{"formula": "interstitial O near the interface of amorphous SiO2 on amorphous InGaZnO4", "case": "6.2 Å into the amorphous InGaZnO4 from interface 2, bonded to 1 In + 1 O + 1 Zn at charge +2, bonded to 2 Ga + 1 In + 1 Zn at charge -2, Fermi level at the VBM of amorphous InGaZnO4, against O2 molecules", "xc": "HISS", "remark": "one site in one model; not checked against measurements", "formation energy (charge +1) [eV]": -0.30, "formation energy (charge -1) [eV]": 4.34}
{"formula": "TiCp2 adsorbed on Al-terminated Al3Ti(110)", "xc": "optB88-vdW//rev-vdW-DF2", "remark": "the same calculation in rev-vdW-DF2 missed its lab check; a bond is so stretched that an adsorbate may be little more than its pieces; some starts fell apart, so it may be short-lived", "formation energy (against Ti(s), CH4(g) and H2(g)) [eV]": 9.51}
{"formula": "single-atom Al adsorbate on the Ir(111) facet", "xc": "RPBE//rev-vdW-DF2", "remark": "the same calculation in rev-vdW-DF2 missed its lab check", "formation energy (against Al(s)) [eV]": -0.91}
{"formula": "interstitial O in amorphous In-Ga-Zn-O with an In:Ga:Zn atomic ratio of 2:1:3", "case": "at a site where it rests at charge 0 as a peroxide ion, with O bonded to Zn at 2.01 Å, Zn at 2.01 Å, Zn at 2.05 Å, and O bonded to Zn at 1.92 Å, In at 2.20 Å, Fermi level at the conduction band minimum, against ½O2", "xc": "r²SCAN", "remark": "a learned potential made the glass; not checked against measurements, and a related check on crystals missed; one site in one model", "formation energy (charge 0) [eV]": 0.59, "formation energy (charge -2) [eV]": -0.85}
{"formula": "Ta(HBr)NBr2 adsorbed on the N termination of epsilon-TaN(10-11)", "xc": "rev-vdW-DF2", "remark": "this method missed its lab check; some starts fell apart, so it may be short-lived", "formation energy (against Ta(s), HBr(g), NH3(g) and H2(g)) [eV]": -5.67}
{"formula": "O-site N dopant in a-InGaZnO4", "case": "site: O, original neighbors: Zn 1.92 Å, Zn 1.95 Å, In 2.09 Å, Zn 2.22 Å, Fermi level: CBM, reference states: ½N2 and ½O2", "xc": "r²SCAN", "remark": "a learned potential made the glass; not checked against measurements, and a related check on crystals missed; a single hole may be bound too weakly; one site in one model", "formation energy (charge 0) [eV]": 4.62}
{"formula": "CH3CCHCCH3 adsorbed on the Al-terminated (001) face of θ-CuAl2 after oxygen preadsorption to 10.9 atoms per nm²", "case": "cell cross-section 1.46 nm^2", "xc": "optB88-vdW//rev-vdW-DF2", "remark": "the same calculation in rev-vdW-DF2 missed its lab check on clean surfaces; the surface itself rearranges; the layer has a lower arrangement that the search missed; may include a further rebuilding of the surface", "formation energy (against CH4(g) and H2(g)) [eV]": 4.67, "change in adsorption energy from the clean surface (positive if weaker) [eV]": 0.60}
{"formula": "an O vacancy near the interface of orthorhombic Hf0.5Zr0.5O2(100) on amorphous SiO2", "case": "3.0 Å into the orthorhombic Hf0.5Zr0.5O2 from interface 2, at a site bonded to 2 Hf + 1 Zr, Fermi level at the VBM of orthorhombic Hf0.5Zr0.5O2, against O2 molecules", "xc": "r²SCAN", "remark": "one site in one model; not converged with the cell's size; not checked against measurements", "formation energy (charge 0) [eV]": 6.44}
{"formula": "AlH3F adsorbed on Al/Ir-terminated IrAl(110)", "xc": "RPBE//rev-vdW-DF2", "remark": "the same calculation in rev-vdW-DF2 missed its lab check", "formation energy (against Al(s), HF(g) and H2(g)) [eV]": -3.47}
{"formula": "adsorbed O atom on Co/Si-terminated CoSi(100) in the presence of preadsorbed Si (13.7 atoms nm⁻²)", "case": "cell cross-section 1.17 nm^2", "xc": "r²SCAN+rVV10//rev-vdW-DF2", "remark": "the same calculation in rev-vdW-DF2 missed its lab check on clean surfaces; the slab's lower magnetic state isn't used", "formation energy (against H2O(g) and H2(g)) [eV]": -1.64, "change in adsorption energy from the clean surface (positive if weaker) [eV]": -1.18}
{"formula": "CHCHCCHCO_ads on copper (111)", "xc": "rev-vdW-DF2", "remark": "this method missed its lab check", "formation energy (against CH4(g), H2O(g) and H2(g)) [eV]": 7.97}
{"formula": "Sc(CH3C(CH2)CH3)Cl2 adsorbed on Al/Sc-terminated Al3Sc(111)", "xc": "optB88-vdW//rev-vdW-DF2", "remark": "the same calculation in rev-vdW-DF2 missed its lab check", "formation energy (against Sc(s), CH4(g), HCl(g) and H2(g)) [eV]": -2.93}